The (11-20) surface of ZrCrCN (space group #160) (4.7 Å thick) was studied in PBEsol (remark: not the ground state), where its mean nearest-neighbour distance equals 1.965 angstrom, its height difference between the highest and lowest nuclei in the film equals 3.366 angstrom and its smallest interatomic separation equals 1.790 angstrom.
The (11-20) surface of LaScO3 (space group P-6m2) (14.8 Å film) was studied in HSE06, where its mean nearest-neighbour distance equals 2.148 angstrom, its height difference between the highest and lowest nuclei in the film equals 14.53 angstrom and its smallest interatomic separation equals 1.892 angstrom.
The (101) surface of Ga4La9 (space group #87) (14.0 Å thick) was studied in r2SCAN, where its mean nearest-neighbour distance equals 3.081 angstrom, its height difference between the highest and lowest nuclei in the film equals 12.93 angstrom and its smallest interatomic separation equals 2.975 angstrom.
Within r2SCAN, the (11-20) surface of SrMgAgZn (space group R3m) (9.3 Å film) is found to have a mean nearest-neighbour distance of 2.841 angstrom, a height difference between the highest and lowest nuclei in the film of 7.183 angstrom and a smallest interatomic separation of 2.692 angstrom.
Within PBEsol, the (100) surface of NiTi (space group P21/m) (8.4 Å film) is found to have a mean nearest-neighbour distance of 2.451 angstrom, a height difference between the highest and lowest nuclei in the film of 7.118 angstrom and a smallest interatomic separation of 2.431 angstrom.
Within PBEsol, a (11-20) film of KCuTe (about 11 Å thick (on the ordered crystal's own axes), with Rb for the outermost K) is found to have a mean nearest-neighbour distance of 2.762 angstrom, a thickness between the outermost atoms of 9.349 angstrom and a nearest-neighbour distance from a substitution site to the rest of the slab of 3.567 angstrom.
The (11-20) surface of Pd2ZrLaSb2 (space group #164) (9.1 Å thick) was studied in r2SCAN, where its mean nearest-neighbour distance equals 2.770 angstrom, its height difference between the highest and lowest nuclei in the film equals 7.378 angstrom and its smallest interatomic separation equals 2.613 angstrom.
Within r2SCAN, the (100) surface of NbRu3 (space group I4/mmm) (7.7 Å film) is found to have a mean nearest-neighbour distance of 2.610 angstrom, a height difference between the highest and lowest nuclei in the film of 5.631 angstrom and a smallest interatomic separation of 2.551 angstrom.
Within r2SCAN, the (010) surface of Al3Ag (space group #59) (8.0 Å thick) is found to have a mean nearest-neighbour distance of 2.739 angstrom, a height difference between the highest and lowest nuclei in the film of 6.179 angstrom and a smallest interatomic separation of 2.714 angstrom.
The (001) surface of LaZrCu (space group Cmcm) (9.9 Å film) was studied in r2SCAN, where its mean nearest-neighbour distance equals 2.808 angstrom, its height difference between the highest and lowest nuclei in the film equals 7.716 angstrom and its smallest interatomic separation equals 2.727 angstrom.
Within r2SCAN, the (110) surface of Ni2TiSc (space group #123) (6.4 Å thick) is found to have a mean nearest-neighbour distance of 2.501 angstrom, a height difference between the highest and lowest nuclei in the film of 4.569 angstrom and a smallest interatomic separation of 2.356 angstrom.
The (10-10) surface of ScYSe2 (space group #164) (9.9 Å thick) was studied in r2SCAN, where its mean nearest-neighbour distance equals 2.750 angstrom, its height difference between the highest and lowest nuclei in the film equals 8.903 angstrom and its smallest interatomic separation equals 2.681 angstrom.
The (010) surface of Al3Au2RhZrHf2 (space group #38) (5.8 Å thick) was studied in r2SCAN, where its mean nearest-neighbour distance equals 2.574 angstrom, its height difference between the highest and lowest nuclei in the film equals 4.408 angstrom and its smallest interatomic separation equals 2.508 angstrom.
The (11-20) surface of AlTaTiN (space group #187) (6.0 Å thick) was studied in r2SCAN, where its mean nearest-neighbour distance equals 2.192 angstrom, its height difference between the highest and lowest nuclei in the film equals 4.505 angstrom and its smallest interatomic separation equals 1.935 angstrom.
Within PBEsol, the (100) surface of BiSrBaF2 (space group #107) (4.1 Å thick) is found to have a mean nearest-neighbour distance of 2.617 angstrom, a height difference between the highest and lowest nuclei in the film of 4.383 angstrom and a smallest interatomic separation of 2.372 angstrom.
The (010) surface of MnBiS2Cl (space group Pnma) (5.7 Å film) was studied in HSE06 (remark: not the ground state), where its mean nearest-neighbour distance equals 2.472 angstrom, its height difference between the highest and lowest nuclei in the film equals 3.983 angstrom and its smallest interatomic separation equals 2.393 angstrom.